{"compound": "anorpiment (As2S3)", "space_group": "P-1", "system": "P = 1 GPa", "method": "r2SCAN+D3(BJ)", "electron band mass [m0]": 0.72}